Computed values

## Te<sub>4</sub>As<sub>3</sub>PO<sub>2</sub> (space group Cm)
rVV10 results
calculated energy band gap: 0.16 eV

## Pb<sub>3</sub>Sn<sub>3</sub>Se<sub>2</sub>Te<sub>4</sub> (space group C2/m)
HSE06 hybrid DFT results
calculated energy band gap: 0.35 eV

## Fe<sub>3</sub>Pt (space group P4/mmm)
SCAN results
calculated energy band gap: 0.00 eV

## Al2TaN3O (space group Immm)
HSE06 hybrid DFT results
calculated energy band gap: 0.00 eV

## C<sub>6</sub>H<sub>8</sub>O<sub>4</sub> (space group P1)
DFT-LDA results
calculated energy band gap: 3.07 eV

## Cd2Hg3Se2TeS2 (space group Pm), at 4.5 GPa
r2SCANh results
calculated energy band gap: 0.67 eV

## VSnSe<sub>4</sub> (space group C2/m)
PBEsol+DMFT results
calculated energy band gap: 0.00 eV

## silica (space group P2<sub>1</sub>/c)
HSE06 hybrid DFT results
calculated energy band gap: 7.44 eV
expt.: SiO2 (hexagonal, P3121): band gap 8.9 eV (direct)

## GaAs<sub>5</sub> (space group Cc), pressure: 8 GPa
DFT-LDA results
calculated energy band gap: 0.00 eV

## Pb4SiGe3 (space group R3m)
r2SCAN meta-GGA results
calculated energy band gap: 0.00 eV

## LiTlGeF<sub>6</sub> (space group F-43m)
r2SCAN+rVV10 results
calculated energy band gap: 4.82 eV

## Ba<sub>3</sub>La<sub>6</sub>CoNi<sub>2</sub> (space group P-31m)
HSE06 hybrid DFT results
calculated energy band gap: 0.00 eV